{"formula": "diamond (C)", "case": "diffusion of C-site N via C vacancies, path: the lowest for long-range travel, charge -1", "xc": "PBEsol", "remark": "a change of spin could lower the barrier; a rival form or path lies close; the same calculation in r2SCAN missed its lab check", "lowest principal value of the elastic dipole difference, saddle point minus orientation-averaged ground state (positive = expansive) [eV]": -18.4, "intermediate principal value of the saddle-point elastic dipole tensor relative to the orientation-averaged ground state (positive = expansive) [eV]": -11.0, "largest principal value of the saddle-point elastic dipole tensor relative to the orientationally averaged ground-state dipole tensor (positive for lattice expansion) [eV]": 31.1}
{"formula": "tetragonal ZrSiO₄", "sg": "I4₁/amd", "case": "Hf diffusing interstitially, path: the lowest for long-range travel along one line, charge +4", "xc": "HSE06", "remark": "not checked against measurements", "lowest principal value of the elastic dipole difference, saddle point minus orientation-averaged ground state (positive = expansive) [eV]": -21.4, "intermediate principal value of the saddle-point elastic dipole tensor relative to the orientation-averaged ground state (positive = expansive) [eV]": 7.6, "largest principal value of the saddle-point elastic dipole tensor relative to the orientationally averaged ground-state dipole tensor (positive for lattice expansion) [eV]": 14.1}
{"formula": "cubic BN", "case": "Ge diffusing interstitially, path: the lowest for long-range travel, charge 0", "xc": "r2SCAN", "remark": "not checked against measurements", "lowest principal value of the elastic dipole difference, saddle point minus orientation-averaged ground state (positive = expansive) [eV]": -14.8, "intermediate principal value of the saddle-point elastic dipole tensor relative to the orientation-averaged ground state (positive = expansive) [eV]": -0.8, "largest principal value of the saddle-point elastic dipole tensor relative to the orientationally averaged ground-state dipole tensor (positive for lattice expansion) [eV]": 13.4}
{"formula": "cubic Y₂O₃", "case": "diffusion of Y-site Mg via Y vacancies, path: the lowest for long-range travel, charge -4", "xc": "HSE06", "remark": "the pair may not be bound; a rival form or path lies close; not checked against measurements", "lowest principal value of the elastic dipole difference, saddle point minus orientation-averaged ground state (positive = expansive) [eV]": -9.4, "intermediate principal value of the saddle-point elastic dipole tensor relative to the orientation-averaged ground state (positive = expansive) [eV]": -5.4, "largest principal value of the saddle-point elastic dipole tensor relative to the orientationally averaged ground-state dipole tensor (positive for lattice expansion) [eV]": 5.2}
{"formula": "rock-salt MgO", "case": "diffusion of Mg-site Ca via Mg vacancies, path: the lowest for long-range travel, charge -2", "xc": "r2SCAN", "remark": "not checked against measurements", "lowest principal value of the elastic dipole difference, saddle point minus orientation-averaged ground state (positive = expansive) [eV]": -7.0, "intermediate principal value of the saddle-point elastic dipole tensor relative to the orientation-averaged ground state (positive = expansive) [eV]": -3.8, "largest principal value of the saddle-point elastic dipole tensor relative to the orientationally averaged ground-state dipole tensor (positive for lattice expansion) [eV]": 20.0}
{"formula": "cubic BAs", "case": "Br diffusing interstitially, path: the lowest for long-range travel, charge -1", "xc": "PBEsol", "remark": "a rival form or path lies close; not checked against measurements", "lowest principal value of the elastic dipole difference, saddle point minus orientation-averaged ground state (positive = expansive) [eV]": -13.4, "intermediate principal value of the saddle-point elastic dipole tensor relative to the orientation-averaged ground state (positive = expansive) [eV]": 6.2, "largest principal value of the saddle-point elastic dipole tensor relative to the orientationally averaged ground-state dipole tensor (positive for lattice expansion) [eV]": 7.1}
{"formula": "zinc-blende GaAs", "case": "Ni diffusing interstitially, path: the lowest for long-range travel, charge 0", "xc": "HSE06", "remark": "the same calculation in r2SCAN missed its lab check", "lowest principal value of the elastic dipole difference, saddle point minus orientation-averaged ground state (positive = expansive) [eV]": -2.0, "intermediate principal value of the saddle-point elastic dipole tensor relative to the orientation-averaged ground state (positive = expansive) [eV]": -0.4, "largest principal value of the saddle-point elastic dipole tensor relative to the orientationally averaged ground-state dipole tensor (positive for lattice expansion) [eV]": -0.4}
{"formula": "orthorhombic Si₂N₂O", "sg": "Cmc2₁", "case": "S diffusing interstitially, path: the lowest for long-range travel along one line, charge -2", "xc": "PBEsol", "remark": "not checked against measurements", "lowest principal value of the elastic dipole difference, saddle point minus orientation-averaged ground state (positive = expansive) [eV]": -7.3, "intermediate principal value of the saddle-point elastic dipole tensor relative to the orientation-averaged ground state (positive = expansive) [eV]": 1.8, "largest principal value of the saddle-point elastic dipole tensor relative to the orientationally averaged ground-state dipole tensor (positive for lattice expansion) [eV]": 5.1}
{"formula": "θ-Al₂O₃", "case": "Ca diffusing interstitially, path: the lowest for long-range travel along one line, charge +2", "xc": "PBEsol", "remark": "not checked against measurements", "lowest principal value of the elastic dipole difference, saddle point minus orientation-averaged ground state (positive = expansive) [eV]": -10.5, "intermediate principal value of the saddle-point elastic dipole tensor relative to the orientation-averaged ground state (positive = expansive) [eV]": 0.6, "largest principal value of the saddle-point elastic dipole tensor relative to the orientationally averaged ground-state dipole tensor (positive for lattice expansion) [eV]": 17.6}